DFT results

Crystal  Space group  Case  Method  Result  experimental value
epsilon-InSe  P-6m2, hexagonal  -  r2SCAN+rVV10  larger of the average electron and hole effective masses 0.30 m0  -
CdAu<sub>2</sub>Rb<sub>2</sub>  Immm, orthorhombic  -  phonons alone in r2SCAN, at 300 K  electronic mean free path ℓ at T = 300 K calculated with r²SCAN 10.6 nm  -
MgO<sub>2</sub>H<sub>2</sub>  P4<sub>1</sub>2<sub>1</sub>2, tetragonal  -  r²SCAN  density 2.61 g cm⁻³; E<sub>coh</sub> 4.25 eV/atom  MgO2H2 (P-3m1): density = 2.4 g/cm³ (293 K), cohesive energy = 2007 kJ/mol, or 4.16 eV per atom (standard enthalpy of atomization)
HfO<sub>5</sub>Cl<sub>2</sub>  C2, monoclinic  non-spin-polarized  r²SCAN  atomic volume 17.0 Å^3/atom  -
ordered CsSnBr<sub>0.5</sub>Cl<sub>2.5</sub>  Pmc2<sub>1</sub>, orthorhombic  -  r2SCAN+rVV10  magnetization M 0.00 μB per atom  -
ordered MnSb<sub>0.5</sub>As<sub>0.5</sub>  P-6m2, hexagonal  -  r²SCAN  density 6.49 g cm⁻³; E<sub>compound</sub> − E<sub>competing</sub> phases 38 meV per atom; E<sub>coh</sub> 3.27 eV/atom; DOS at E<sub>F</sub> 0.42 per eV per atom  -
TlLaCd2Se4  P-3m1  -  r2SCAN+rVV10  average electron effective mass 0.18 m0  -
Zn<sub>5</sub>Li<sub>7</sub>Ge<sub>3</sub>  P3m1, trigonal  -  r2SCAN, from the optical spectrum  plasma frequency of the Drude term 3.46 eV  -
NiYTe<sub>4</sub>  P4/nmm, tetragonal  -  r2SCAN+rVV10  flat-surface absorptance averaged over the solar spectrum 44 %; LSPR quality factor −ε′/ε″ (λ = 633 nm) 0.45; reflectance at 633 nm 51 %  -
Ni<sub>3</sub>Lu<sub>2</sub>B<sub>6</sub>  Cmmm, orthorhombic  -  r²SCAN  modulus of elasticity in shear 151 GPa; modulus of elasticity in tension 364 GPa  -
InTlS<sub>2</sub>-III  -  -  r²SCAN  conduction-band density of states effective mass 0.51 m0; minimum directional electron effective mass 0.31 m0; m*<sub>e</sub> along the heaviest axis 0.32 m0; CB to CB+1 separation ΔE at the CBM k-point 1.28 eV; valence-band DOS effective mass 1.13 m0; minimum eigenvalue of the hole effective-mass tensor 0.16 m0  -
KBr<sub>2</sub>F  Pmc2<sub>1</sub>, orthorhombic  gap: HSE06, wavelength: 589, thickness: 500  r2SCAN with independent particles and HSE06's gap, at long wavelengths  independent-particle refractive index in the long-wavelength limit 1.79; zero-frequency birefringence at the independent-particle level 0.405  -